DFT results

DFT (PBEsol) predicts that Mn3CuO4 [R-3m] has a calculated band gap Eg of 0.00 eV.
DFT (PBEsol) predicts that orthorhombic Si4 Ti2 V1 W1 [Pmm2] (-2.25% biaxial strain in the (001) plane) has a calculated band gap Eg of 0.00 eV.
PBE0@PBE predicts that a 2D form of ordered Sb2Se0.5Te2.5 (+2% biaxial strain in its plane) has a calculated band gap Eg of 1.30 eV.
rev-vdW-DF2 predicts that MoWTe4 [P-3m1] has a calculated band gap Eg of 0.67 eV.
HSE06 hybrid DFT predicts that tetragonal Si11 Sn1 [P-4m2] (+1% biaxial strain in the (001) plane) has a calculated band gap Eg of 0.82 eV.
DFT-LDA gives GaAlN2 [Cm] (-0.5% uniaxial strain along [010]) a calculated band gap Eg of 3.07 eV.
HSE06@PBE predicts that rhombohedral lithium hexafluoroarsenate [R-3] has a calculated band gap Eg of 7.44 eV.
PBE+D3(BJ) predicts that alpha-cristobalite silicon dioxide [P4_12_12] (-1% uniaxial strain along [110]) has a calculated band gap Eg of 5.55 eV. Measurements on unstrained SiO2 (phase not stated) find a band gap of 9.0 eV (300 K).